We ran PET-OMat-S (machine-learned potential) on Ga2Al4NAs5 [#156] (remark: doubtful: the cell is unstable against strain in DFT) and found that its C11 is -146.2 GPa, its C12 is 314.7 GPa, its C13 is 36.41 GPa, its C33 is 154.4 GPa and its C44 is 28.57 GPa.
When Sc2CuGeN4 [#187] is calculated with PET-OMAD-S (machine-learned potential), the C11 is 170.4 GPa, the C12 is 210.9 GPa, the C13 is 135.4 GPa, the C33 is 183.9 GPa and the C44 is 50.42 GPa.
We ran PET-MAD-S 1.6 (machine-learned potential) on AuAg2Sn [#225] (remark: doubtful: the cell is unstable against strain in DFT) and found that its C11 is 75.59 GPa, its C12 is 92.49 GPa and its C44 is 35.43 GPa.
When ScBN2 [P-6m2] is calculated with rev-vdW-DF2 (remark: doubtful: the cell is unstable against strain in DFT), the C11 is -297.0 GPa, the C12 is 805.6 GPa, the C13 is 44.50 GPa, the C33 is 136.0 GPa and the C44 is 57.72 GPa.
We ran PW91 on YSn3 [Fm-3m] (remark: doubtful: the cell is unstable against strain in DFT) and found that its C11 is 16.96 GPa, its C12 is 70.66 GPa and its C44 is 7.30 GPa.